Computed values

With HSE06, we obtain for SnMnNa₂Br₆ (space group R3) (remark: without LO-TO splitting) a highest zone-center phonon of 162 cm-1.

Calculations on Fr2Cs3RbH6 (space group Cm) with PET-MAD-S 1.6 (machine-learned potential) (remark: without LO-TO splitting) yield a highest zone-center phonon of 699 cm-1.

With r2SCAN, we obtain for Al₂AgNaS₄ (space group I4̄) (remark: without LO-TO splitting) a highest zone-center phonon of 446 cm-1.

With LDA, we obtain for BiNa₂KBr₆ (space group R3) (remark: without LO-TO splitting) a highest zone-center phonon of 186 cm-1.

Calculations on BaFI (space group P6̄m2) with PBEsol (remark: without LO-TO splitting) yield a highest zone-center phonon of 244 cm-1.

With r2SCAN, we obtain for CdHg4Se4Te (space group I-4m2) (remark: without LO-TO splitting) a highest zone-center phonon of 174 cm-1.

Calculations on BiGaSSe₃ (space group P1) with PBEsol (remark: without LO-TO splitting) yield a highest zone-center phonon of 348 cm-1.

Calculations on anti-K2NiF4-type Bi₂Ca₄O with PBEsol+D3(BJ) (remark: without LO-TO splitting) yield a highest zone-center phonon of 345 cm-1.

With PET-OMat-S (machine-learned potential), we obtain for PtCoW (space group Imm2) ([010] axis strained uniaxially by -2%) (remark: without LO-TO splitting) a highest zone-center phonon of 214 cm-1.

With MACE-MPA-0 (machine-learned potential), we obtain for Ti3Ir2NiZn3 (space group P-62m) (remark: without LO-TO splitting) a highest zone-center phonon of 226 cm-1.

With MACE-MPA-0 (machine-learned potential), we obtain for NiSiO₃ (nickel metasilicate) (space group R3̄) (using the NiGeO₃ cell parameters) (remark: without LO-TO splitting) a highest zone-center phonon of 688 cm-1.

Calculations on AlAuS₂ (space group I4̄2d) with HSE06 (remark: without LO-TO splitting) yield a highest zone-center phonon of 445 cm-1.